- osmium monosilicide (OsSi) (Pm-3m, No. 221), anti-site disordering, long-range atomic order 0.75, ordered limit 1, random limit 0: LDA on PBEsol geometries (remark: run without spin, though such a defect may be magnetic; the lattice partly rebuilt itself on relaxing) electronic density of states at the Fermi energy, N(EF) 0.27 states/(eV atom), energy per atom relative to the perfect crystal 0.222 eV atom⁻¹
- Al5Mo (R-3c), antisite disorder, long-range order parameter 0.74, where 1 is ordered and 0 random: LDA on PBEsol geometries electronic density of states at the Fermi energy, N(EF) 0.34 states/(eV atom), energy per atom relative to the perfect crystal 0.077 eV atom⁻¹
- elemental silver (Ag) (Fm-3m, No. 225), unsupported (110) film with a thickness of 0.44 nm, made, 3 monolayers: PBEsol + non-self-consistent spin-orbit coupling on rescaled r2SCAN geometries electronic density of states at the Fermi energy, N(EF) 0.299 states/(eV atom)
- nickel monosilicide (NiSi) (Pnma, No. 62), unsupported (010) film with a thickness of 1.17 nm, made, slab of 7 atomic layers, ordered H adlayer (3.5 atoms/nm²) on the top surface: DFT (r2SCAN) DOS(EF) normalised by the number of atoms in the conductor 0.306 states/(eV atom)
- titanium monosilicide (TiSi) (Pnma, No. 62), vacancies created by randomly removing Si atoms, concentration 6% on the silicon sublattice, 3.1 per 100 sites overall: LDA on PBEsol geometries electronic density of states at the Fermi energy, N(EF) 0.56 states/(eV atom)
- titanium mononitride (TiN) (Fm-3m, No. 225), unsupported (100) film with a thickness of 1.91 nm, made, 9 monolayers: PBEsol on rescaled r2SCAN geometries electronic density of states at the Fermi energy, N(EF) 0.388 states/(eV atom)
- Ta2N (P-3m1), randomly placed Si atoms on Ta sites, 6.1 per 100 lattice sites, or 9% of the Ta sites: LDA on PBEsol geometries (remark: many defects may have changed form on relaxing; a cell changed shape, which a film might not allow) electronic density of states at the Fermi energy, N(EF) 0.41 states/(eV atom)
- Ru2 Si1 (Pnma, No. 62), free-standing wire, 0.43 nm across and running along [100],, 6-atom Ru4Si2 repeat unit: DFT (r2SCAN) (remark: magnetic here, unlike the bulk, perhaps spuriously) electronic density of states at the Fermi energy, N(EF) 0.381 states/(eV atom)
- ruthenium metal (Ru) (P63/mmc, No. 194), randomly distributed Al_Ru substitutional defects, 3.1 defects per 100 lattice sites: LDA on PBEsol geometries electronic density of states at the Fermi energy, N(EF) 0.81 states/(eV atom)
- ruthenium aluminide (RuAl) (Pm-3m, No. 221), unsupported (111) film with a thickness of 0.78 nm, made, 9 atomic layers, Al-terminated on both sides, ordered F adlayer of 6.5 atoms/nm² on the top surface: RPBE on rescaled r2SCAN geometries DOS(EF) normalised by the number of atoms in the conductor 0.631 states/(eV atom)
- Ir (Fm-3m), free-standing 0.82 nm diameter [110] nanowire, 10 atoms per repeat: DFT (r2SCAN) (remark: magnetic here, unlike the bulk, perhaps spuriously; functionals differ widely on its moments) electronic density of states at the Fermi energy, N(EF) 1.29 states/(eV atom)
- molybdenum disilicide (MoSi2) (I4/mmm, No. 139), randomly distributed B_Si substitutional defects, concentration 5% on the silicon sublattice, 3.2 per 100 sites overall: LDA on PBEsol geometries electronic density of states at the Fermi energy, N(EF) 0.13 states/(eV atom)
- aluminum (Al) (Fm-3m, No. 225), random distribution of interstitial boron, 2.9 defects per 100 lattice sites: LDA on PBEsol geometries electronic density of states at the Fermi energy, N(EF) 0.40 states/(eV atom)
- palladium silicide (Pd2Si) (P-62m, No. 189), random distribution of interstitial oxygen, 12.2 defects per 100 lattice sites: LDA on PBEsol geometries (remark: from only two cells; the lattice partly rebuilt itself on relaxing; a cell changed shape, which a film might not allow) electronic density of states at the Fermi energy, N(EF) 0.29 states/(eV atom)
- cobalt disilicide (CoSi2) (Fm-3m, No. 225), randomly distributed C_Si substitutional defects, concentration 4% on the silicon sublattice, 2.9 per 100 sites overall: r2SCAN on PBEsol geometries (remark: many defects may have changed form on relaxing) electronic density of states at the Fermi energy, N(EF) 0.30 states/(eV atom)
- hafnium mononitride (HfN) (Fm-3m, No. 225), randomly distributed Al_Hf substitutional defects, concentration 12% on the hafnium sublattice, 5.8 per 100 sites overall: DFT-PBEsol electronic density of states at the Fermi energy, N(EF) 0.28 states/(eV atom)
- NiSi2 (Fm-3m), free-standing 1.02 nm diameter [110] nanowire, 24 atoms per repeat, as Ni8Si16: PBEsol on rescaled r2SCAN geometries electronic density of states at the Fermi energy, N(EF) 0.295 states/(eV atom)
- TaAs (I41md), free-standing 0.95 nm diameter [110] nanowire, 20 atoms per repeat, as Ta10As10: PBEsol on rescaled r2SCAN geometries (remark: partly reconstructed from the ideal cut) broadened density of states at the Fermi level (EF in the band gap) 0.431 states/(eV atom)
- tungsten disilicide (WSi2) (I4/mmm, No. 139), random distribution of interstitial hydrogen, 5.8 defects per 100 lattice sites: DFT-PBEsol electronic density of states at the Fermi energy, N(EF) 0.19 states/(eV atom)
- CoSi (P213), randomly placed Ge atoms on Si sites, 3.1 per 100 lattice sites, or 6% of the Si sites: r2SCAN on PBEsol geometries electronic density of states at the Fermi energy, N(EF) 0.16 states/(eV atom)
- nickel monoaluminide (NiAl) (Pm-3m, No. 221), unsupported (110) film with a thickness of 0.61 nm, made, 3 monolayers: DFT (r2SCAN) electronic density of states at the Fermi energy, N(EF) 0.492 states/(eV atom)
- molybdenum (Mo) (Im-3m, No. 229), unsupported (100) film with a thickness of 0.63 nm, made, slab of 4 atomic layers, ordered F adlayer (10.1 atoms/nm²) on the top surface: PBEsol on rescaled r2SCAN geometries DOS(EF) normalised by the number of atoms in the conductor 0.656 states/(eV atom)
- rhodium aluminide (RhAl) (Pm-3m, No. 221), unsupported (111) film with a thickness of 3.01 nm, made, 35-atomic-layer slab with two Al-terminated surfaces: DFT (r2SCAN) electronic density of states at the Fermi energy, N(EF) 0.225 states/(eV atom)
- Al3 Ni2 (P-3m1, No. 164), randomly distributed Ni_Al substitutional defects, concentration 10% on the aluminum sublattice, 6.0 per 100 sites overall: LDA on PBEsol geometries electronic density of states at the Fermi energy, N(EF) 0.43 states/(eV atom)